DFT results

CaNiO3 (P6_3/mmc) / DFT (r2SCAN) / magnetic moment 0.00 μB per atom